Simulation summary

1. TaGe2Sb in R3m, rhombohedral, (11-20)-oriented surface, 5.5 Å film: DFT (PBEsol) specific surface energy 0.85 J m-2
2. Co9Cu in Amm2, orthorhombic, (010)-oriented surface, 6.3 Å film: MACE-MPA-0 (machine-learned potential) specific surface energy 2.67 J m-2